First-principles data

When tetragonal RhTa (P4/mmm) is calculated with optB88-vdW, the near-Fermi-level density of states (DOS, window half-width ≈ 0.2 eV) is 0.762 states/eV per atom and the average electron speed at the Fermi level is 6.257 10⁵ m/s.

When tetragonal NbCa$_2$O$_4$ (I4/mmm) is calculated with r²SCAN, the calculated density is 4.161 g/cc, the mean distance to the closest neighbouring atom is 2.065 Å, the lattice constant a is 3.975 Å, the lattice parameter c is 11.98 Å and the mean distance between the calcium site and the 9 closest atoms is 2.676 Å.

We ran r²SCAN on monoclinic Yb$_3$LiK$_2$S$_6$ (C2/m) and found that its calculated density is 4.608 g/cc, its mean distance to the closest neighbouring atom is 2.791 Å, its lattice parameter c is 7.351 Å, its β angle of the conventional unit cell is 108.2 ° and its mean distance between the lithium site and the 6 closest atoms is 3.011 Å.

We ran HSEsol on tetragonal Al$_2$Ta$_5$W (P$\bar{4}$m2) and found that its calculated band gap is 0.00 eV.

We ran PBEsol on cubic Sc$_3$GeN (Pm$\bar{3}$m) (under 12 GPa) and found that its calculated band gap is 0.00 eV.

When cubic carbon diselenide (Pa$\bar{3}$) is calculated with MS2, the m$_e$* is 1.83 m_0.

When tetragonal NiPt$_2$Fe (P4/mmm) (uniaxial strain ε = +1% along [100]) is calculated with PBEsol, the near-Fermi-level density of states (DOS, window half-width ≈ 0.2 eV) is 0.917 states/eV per atom, the spin polarization near E$_F$ is -55.06 %, the maximum spin magnetic moment on a single atom is 3.116 Bohr magnetons, the strain energy is 0.839 meV per atom and the longitudinal stress in uniaxial tension (+) or compression (−) is 2.097 GPa.

We ran CHGNet 0.3.0 (machine-learned potential) on rhombohedral Ti$_2$Zr$_2$CN$_3$ (R3m) (uniaxial strain ε = +1.2% along [0001]) and found that its atomic volume is 11.2 Å^3/atom.